Calculated properties

crystal; space group; case; method; remark; result
reaction Ru(C6H6)(chd)* → Ru(chd)* + C6H6* on Al-terminated RuAl(100) precovered with 14.9 Al per nm²; -; 1.61 nm² cell, chd: 1,3-cyclohexadiene; r2SCAN+rVV10//rev-vdW-DF2; "the same calculation in rev-vdW-DF2 missed its lab check on clean surfaces' barriers; the barrier may be too high, as the path starts above the reactants' lowest state; the layer is metastable; DFT didn't follow the whole path"; "E_a from the adsorbed reactant 1.64 eV; transition-state energy referenced to the vapor-phase reactant 0.82 eV"
pristine Mo(110) after an uptake of 10.7 H atoms nm⁻²; -; recoil ejection of Mo from the surface, kick along the outward normal to the Mo atom, which has 10 Mo-Mo and 3 Mo-H bonds to the surface and lies 1.06 Å below the highest atom, 0.84 nm² cell at 0 K; r2SCAN+rVV10 on r2SCAN geometries; the same calculation in r2SCAN missed its lab check on differences between elements' cohesive energies; unrelaxed binding energy of Mo (cost of removal as a neutral atom, all atoms fixed) 8.37 eV
a free-standing (111) film of 3 cation layers cut from polar orthorhombic (Pca21) Hf0.5Zr0.5O2; -; polar axis c, Hf and Zr in alternate planes, with 4 × (O replaced by 2 F) on each face per 45 Å² cell; r2SCAN on r2SCAN+rVV10 geometries; "not checked against measurements; it may have no barrier to the lower form; only metastable"; E_vac at the face with positive polarisation charge referenced to E_vac at the face with negative polarisation charge -0.68 eV
SiOₓ glass (x = 1.5, simulated as Si₄₄O₆₆); -; one NH3 molecule; transition-state theory on r2SCAN+rVV10; "not checked against measurements; the glass is a bond-switching model; may hold only below about 10^3 Pa; for the intact gas, which may also react with the glass; uncertain by an order of magnitude or more; a real film may be far more permeable; in some cells a lower path may be missing, or the gas only turns or shifts at the saddle, or one of the path's saddles is unconfirmed, so the barrier may be too low"; log10 permeability in mol/(m s Pa) at 25 °C (dilute-gas limit, median of 5 cells) -29.2
a-SiO₂ surface at a coverage of 4.1 F nm⁻²; -; etch step (*O)2SiF2 + H(g) → (*O)SiF2• + *OH (H• breaking the Si-O back bond, from the O side), at a site with one Si that starts bonded to F at 1.56, F at 1.58, O at 1.60 and O at 1.61 Å, whose 1.61 Å bond breaks, 1.45 nm² cell; rev-vdW-DF2//r2SCAN+rVV10; "not checked against measurements; one patch of a glass that a learned potential made; one site of one small amorphous model; other bonds change too; the surface is metastable, as it has a lower form"; E_rxn (product minus isolated reactants) 0.28 eV
gaseous RuHCl2; -; name: dichlorohydridoruthenium; binary-encounter-Bethe (BEB) theory on G0W0 levels//ωB97X-D3(BJ); not checked against measurements; "electron-impact total ionization cross section (TICS) at 12 eV 0.307 Å²; electron-impact total ionization cross section (TICS) at 15 eV 2.12 Å²; electron-impact total ionization cross section (TICS) at 20 eV 5.30 Å²; electron-impact total ionization cross section (TICS) at 30 eV 9.28 Å²; electron-impact total ionization cross section (TICS) at 50 eV 12.3 Å²; electron-impact total ionization cross section (TICS) at 70 eV 12.8 Å²"
CaMgSi₂O₆ (amorphous); -; one Ar atom; r2SCAN+rVV10; "not checked against measurements; a learned potential made the glass"; "ΔE_sol (free gas → lowest-energy site, negative if exothermic, median over 5 cells) 0.65 eV; ZPE-corrected solution energy at the most stable site (relative to the free gas, negative if bound, median of 5 cells) 0.68 eV"
SnO₂ (amorphous); -; one H2O molecule, at one cell's lowest site, centred 2.27 Å from the nearest atom of the undisturbed glass, closest contact H to O 1.40 Å, at rest; r2SCAN+rVV10; "a learned potential made the glass; for the intact gas, which may also react with the glass"; "atoms-in-molecules (AIM) net molecular charge 0.00 e; internuclear distance of the longest bond in the molecule 1.060 Å; greatest distance moved by any atom of the glass 0.27 Å; strain energy of the glass network 0.81 eV"
hydroxylated monoclinic HfO2(-111), with 2.3 terminal OH and 2.3 bridging OH per nm²; -; "N atom (in C16H41HfN4; bonded to H, 2 C and Hf) of reacted Hf(NEt2)4 (turned into C16H41HfN4 (with H from the slab, on O)), coverage 0.57 per nm²"; r2SCAN+rVV10; other products may be lower; "r(N-H) 1.02 Å; r(N-C) 1.48 Å; r(N-Hf) 2.56 Å; Δz above the uppermost heavy atom of the adsorbate-free surface 1.5 Å"
V_O in amorphous In-Ga-Sn-O (In:Ga:Sn = 4:1:1 at. ratio); -; mean over sites, Fermi level at the conduction band minimum, against ½O2; DD-PBE0; "a learned potential made the glass; not checked against measurements; some of its traps are shallow in r2SCAN, and may ionise in a larger cell"; formation energy at charge 0 3.39 eV
amorphous InGaZnO_x (In/Ga/Zn molar ratio 2/1/2); -; "O atom (bonded to 2 In, 1 Ga and 1 Zn; 3.21 Å from the defect) at an O vacancy with one H 2.3 Å away (charge -1; as H on metal; the missing O was bonded to 2 In and 1 Zn; the metals nearest to the vacant site are In at 1.6 Å, In at 1.8 Å, Zn at 2.3 Å, Zn at 2.8 Å and Zn at 3.3 Å)"; DFT-r2SCAN; "not checked against measurements; a learned potential made the glass; metals trap two of the electrons, and in HSE06 such forms are almost never as stable as charge +1; without the cell's charged background, about 0.2 eV higher per unit of positive charge; with the core hole its sign may differ"; "O 1s binding energy shift in the initial-state approximation, relative to the O mean in the pristine film 0.39 eV; initial-state O 1s core-level shift (CLS) from the same atom's binding energy in the pristine structure -0.10 eV"
H-covered AlN(0001)-2×2 with N adatoms; -; "reaction GeH4(g) + H* → GeH3* + H2(g) (exchange with a surface group; the molecule's H atom bonds to the surface group's H atom, and the rest of the molecule stays on the surface) at a surface N adatom, 1.00 nm² cell"; RPBE//r2SCAN+rVV10; "not checked against measurements; the product isn't quite the equation's"; reaction energy ΔE, separated reactants → adsorbed products (before desorption) 2.49 eV
amorphous Si₃N₄ with surface NH₂ (4.3 nm⁻²) and NH (4.3 nm⁻²); -; band of the symmetric N-H stretch of NH2 bonded to Si (2 modes per cell) at the reacting site before the step N-H* + Hf(NMe2)4 → N-Hf(NMe2)3* + HNMe2, 1.2 nm² cell; rev-vdW-DF2; "such values missed their lab check in r2SCAN+rVV10; one small patch, and a learned potential made the glass"; intensity-weighted ⟨ν̃_harm⟩ 3383 1/cm
reaction Ni(CH2CHCH2)Cp(g) + 5 AlH3(N(CH3)3)(g) → NiAl3(s) + AlH2Cp(g) + AlH2(CH2CHCH2)(g) + 5 N(CH3)3(g) + 11/2 H2(g); -; -; ωB97M(2) with measured sublimation enthalpies and rev-vdW-DF2's formation energy of the solid; the same calculation in ωB97M-V missed its lab check; Δ_rH(298 K) 1.33 eV
zincblende GaAs; F4̄3m; Ga-site Pt, charge -1; r2SCAN + T-matrix; "not checked against measurements; the defect's scattering is probably a little low; a charged defect's resonance can depend on the cell's size; rough, as its electronic state depends on the k-points; sensitive to a small gap between the defect's levels"; lowest resonant phonon-scattering frequency, sharp or broad, from the scattering phase shifts 1.3 THz
SrF2(111); -; reaction Sr* + 2 F* + HBr(g) → Sr vacancy + SrFBr(g) + HF(g) at a top Sr atom (originally bonded to 7 F), 1.29 nm² cell; r2SCAN+rVV10; this method missed its lab check on which materials etch; ΔE_rxn per atom removed (overall reaction) 6.33 eV
AlH(CH3) adsorbed on Al/Ni-terminated NiAl(110) precovered with 5.3 CH3 per nm²; -; 0.94 nm² cell; r2SCAN+rVV10//rev-vdW-DF2; the same calculation in rev-vdW-DF2 missed its lab check on clean surfaces; "ΔE_f vs. Al(s) and CH₄(g) -0.71 eV; adsorption energy penalty vs. the clean surface (positive = weaker binding) -0.04 eV"
atomic sulfur (one atom) on free-standing pristine ML 1H-MoS₂; -; at the transition state for passing through; r2SCAN+rVV10; "bonds of the sheet break open; the guest pulls one of the sheet's atoms from its place; changing places with one of the sheet's atoms may be far easier"; calculated band gap at Γ for a periodic sheet of 81 atoms 0.94 eV
polar orthorhombic (Pca21) HfO2 with Y on 12.5% of the cation sites, Ti on 6.25% of the cation sites and compensating vacancies on 3.12% of the O sites; -; stress-free, one quasi-random Hf26Y4Ti2O62 cell, lowest unconstrained path found for polarization reversal in 32 formula units; r2SCAN+rVV10; the polar phase is strongly distorted; "volume per cation site (TS) 33.81 Å3; calculated electronic band gap (at the transition state) 3.4 eV"
amorphous ternary oxide containing gallium and zinc in a mole ratio of 1 to 5; -; "O atom (neighbours Zn at 1.98 Å (which has 4 O), Zn at 1.98 Å (4 O), Zn at 2.00 Å (4 O), Zn at 2.04 Å (4 O); 2.73 Å from the defect) at an O vacancy holding one H (charge +1; as H on metal; the missing O was bonded to 5 Zn; nearest metals Zn at 1.9 Å, Zn at 2.3 Å, Zn at 2.3 Å, Zn at 2.4 Å and Zn at 2.7 Å)"; DFT-r2SCAN; "not checked against measurements; a learned potential made the glass; without the cell's charged background, about 0.2 eV higher per unit of positive charge; with the core hole its sign may differ"; "O 1s binding energy shift in the initial-state approximation, relative to the O mean in the pristine film 0.33 eV; initial-state O 1s core-level shift (CLS) from the same atom's binding energy in the pristine structure 0.45 eV"
SiC; F-43m; (100) surface, 19.6 Å slab, cut between atomic planes 1.09 Å apart, with Si outermost on one side and C on the other, reconstructed in a cell of 4.35 × 4.35 Å, on the side cut with Si outermost, for the outermost Si atom; DFT-r2SCAN; may depend on the slab's thickness; "partial charge from Bader analysis 1.34 e; nearest Si–C separation 1.898 Å"
amorphous In-Ga-Zn oxide (In:Ga:Zn = 1:4:1); -; "Zn atom (bonded to 4 O; 2.54 Å from the defect) at interstitial H (charge +1; as a hydroxyl; nearest metals Ga at 2.4 Å, Zn at 2.5 Å, In at 2.6 Å, In at 2.8 Å and Zn at 3.4 Å)"; DFT-r2SCAN; "such values missed their lab check; a learned potential made the glass"; "QCC C_Q for Zn-67 25.1 MHz; η (EFG) 0.76"
bare Rh(111) surface; -; band of the antisymmetric C-H stretch of CH3 bonded to Al and Rh (2 modes per cell) at the reacting site before the step Cl* + AlMe2* → AlMe2Cl (earlier: AlMe2Cl monomer dissociates at its bond to Cl), 1.0 nm² cell; DFT-PBEsol; not checked against measurements; I_IR per cell (E ⊥ surface) 2.0 km/mol
SiCl₂ on Ni-terminated δ-Ni₂Si(100) (b < a < c setting) with 5.7 SiCl nm⁻² preadsorbed; -; 1.05 nm² cell; rev-vdW-DF2; the layer rearranges into a higher form than its reference, and a lower one may exist; "q_ads (Bader) 0.19 e; Δφ on adsorption 0.08 eV; highest harmonic vibrational frequency of the adsorbate 519 1/cm"